Calculated properties

rutile TiO2 in P42/mnm, Ag on Ti's site, charge -2, spin 1/2, about C2h symmetry, nucleus: Ag with 6 O at 2.10 to 2.30 Å, part of the defect and with the most spin by r2SCAN on HSE06 geometries (remark: transition-metal guests' couplings missed their lab check; the orbital term is left out, and may be large) => isotropic ¹⁰⁷Ag hyperfine coupling a 73.7 MHz, axial ¹⁰⁷Ag hyperfine coupling b (A∥ = a + 2b) -30.0 MHz